{"compound": "bare bixbyite In2O3(111)", "system": "reaction InCl3(THF)* + THF(g) → InCl3(THF)2* at a top In atom (originally bonded to 5 O), 1.78 nm² cell", "method": "rev-vdW-DF2//r²SCAN+rVV10", "remark": "not checked against measurements; a state may be metastable", "ΔE_uptake of the ligand [eV]": -0.40}
{"compound": "the reaction CHCN* → CH* + CN* on Cu(111)", "method": "harmonic transition-state theory on optB88-vdW//rev-vdW-DF2", "remark": "the same calculation in rev-vdW-DF2 missed its lab check on barriers", "log10 of the forward rate constant in s⁻¹ at 200 °C": -1.9, "log10 of the forward rate constant in s⁻¹ at 300 °C": 0.8, "log10 of the forward rate constant in s⁻¹ at 400 °C": 2.7, "log10 of the backward rate constant in site⁻¹ s⁻¹ at 300 °C and unit coverages": 4.9}
{"compound": "gaseous BMeBr", "system": "name: bromo(methyl)boron", "method": "CCSD(T)//ωB97X-D3(BJ)", "remark": "not checked against measurements", "vertical IE [eV]": 7.91, "vertical electron affinity (VEA) [eV]": 0.41, "adiabatic electron affinity Eea [eV]": 0.89, "E(neutral) − E(anion) at the anion's equilibrium geometry [eV]": 1.54}
{"compound": "antimony–bismuth neutral-atom pair in isolation", "system": "lowest electronic state found, relative to the separate atoms", "method": "scalar-relativistic MP2", "remark": "not checked against measurements", "two-body interaction energy at 0.9 Å separation [eV]": 595.1, "two-body interaction energy at 1 Å separation [eV]": 377.2, "two-body interaction energy at 1.1 Å separation [eV]": 240.9}
{"compound": "one Mn atom on a free-standing pristine SnS2 monolayer with the octahedral 1T structure", "method": "rev-vdW-DF2 on r²SCAN+rVV10 geometries", "remark": "not checked against measurements; assumes that the spin changes freely", "Eb for penetration through the sheet, from the landing site [eV]": 2.32}
{"compound": "RuO2", "space_group": "P4_2/mnm", "system": "H trapped at a vacancy of Ru, H next to 1 O, including the vacancy's formation, H taken from H2 gas, removed Ru referred to the pure element", "method": "PBEsol on rescaled r²SCAN geometries", "remark": "not checked against measurements; run without spin, though r2SCAN would give the crystal moments; it has a very soft mode at the vacancy, so its vibrations are rough", "solution energy with zero-point vibrational energy (ZPVE) evaluated at the r2SCAN level [eV]": 1.79}
{"compound": "amorphous oxide with a metal composition of In:Ga:Zn = 3:1:1", "system": "O atom (neighbours Ga at 1.87 Å (which has 4 O), Zn at 1.92 Å (4 O), In at 2.10 Å (5 O), Zn at 2.31 Å (4 O)), defect-free, quenched sample 3, 1 eV broadening, energy scale calibrated to ZnO's measured peak", "method": "LAK with a full core hole on r²SCAN geometries", "remark": "not checked against measurements; a learned potential made the glass", "O K-edge XAS peak cross-section (1st of 3 peaks) [Mb]": 1.24, "X-ray absorption cross-section σ at the 2nd of 3 O K-edge peaks [Mb]": 0.89, "oxygen K-edge X-ray absorption cross section at peak 3 of 3 [Mb]": 0.44}
{"compound": "the Lu vacancy on Al/Lu-terminated L12 Al3Lu(100)", "system": "ideal cut, lowest-energy termination", "method": "GGA-PBEsol", "remark": "the same calculation in r2SCAN missed its lab check on pure metals' adatoms", "diffusion barrier Em [eV]": 2.29, "diffusion activation energy Q = E_f + Em, stoichiometric crystal at 300 °C [eV]": 2.87}
{"compound": "YSi", "space_group": "Cmcm", "method": "RPBE", "remark": "not checked against measurements", "energy of formation of a Schottky defect per formula unit in the dilute limit [eV]": 3.85, "antisite defect pair formation energy in the dilute limit, without binding energy [eV]": 6.96, "Y Frenkel defect formation energy per pair, non-interacting limit [eV]": 8.34, "Si Frenkel defect formation energy per pair, non-interacting limit [eV]": 4.86}
{"compound": "interstitial F in a-InGaZnO4 at a reduced density of 5.24 g/cm³", "system": "at a site where it rests at charge -1 as a fluoride ion, with F bonded to Zn at 2.04 Å, In at 2.20 Å, Fermi level at the conduction band minimum, against ½F2", "method": "r²SCAN", "remark": "a learned potential made the glass; not checked against measurements; one site in one model", "defect formation energy, q = -1 [eV]": -3.26}
{"compound": "non-crystalline SiO2 with 4.1 surface OH groups per square nanometer", "system": "reaction O-[C3H9Si]* + HfCp(NMe2)3 → O-Hf(C5H5)(NMe2)2* + [C3H9Si]NMe2 (HfCp(NMe2)3 = (cyclopentadienyl)tris(dimethylamido)hafnium) at a full inhibitor layer of (dimethylamino)trimethylsilane (bound by SiMe3(NMe2) + H* → SiC3H9* + C2H7N; 2.8 per nm²), less one molecule per cell,, 1.45 nm² cell", "method": "rev-vdW-DF2//r²SCAN+rVV10", "remark": "not checked against measurements; one patch of a glass that a learned potential made; the slab has a lower form", "apparent barrier (transition state vs. separated reactants) [eV]": 2.07, "barrier height measured from the adsorbed state [eV]": 2.76, "ΔE_rxn (separated reactants → adsorbed products) [eV]": 1.07, "E(separated products) − E(separated reactants) [eV]": -0.08}
{"compound": "amorphous Al2O3 with 7.2 OH per nm²", "system": "reaction Mo(CO)6 → Mo(CO)5* + CO at a full inhibitor layer of 1,2,4-triazole (bound by triazole + OH* → C2H2N3* + H2O; 2.7 per nm²), 1.11 nm² cell, gas at 10 Pa", "method": "transition-state theory on HSE06-D3(BJ)//r²SCAN+rVV10", "remark": "not checked against measurements; one patch of a glass that a learned potential made; the slab has a lower form; with estimated vibrations", "activation energy for reaction out of the adsorbed state from the Arrhenius equation at 250 °C [eV]": 1.58, "log10(k/s⁻¹) from the adsorbed state at 250 °C": -3.3, "log10 kr (reverse reaction, kr in s⁻¹) at 250 °C": 7.9, "log10 of the reaction probability per surface collision at 250 °C": -12.5}